{"compound": "LaBi7Sc7SbO24", "space_group": "R3", "method": "r²SCAN", "shear modulus [GPa]": 40, "Young's modulus [GPa]": 105}
{"compound": "omega-phase FeCu2Al7", "method": "r²SCAN", "shear modulus [GPa]": 80, "Young's modulus [GPa]": 196}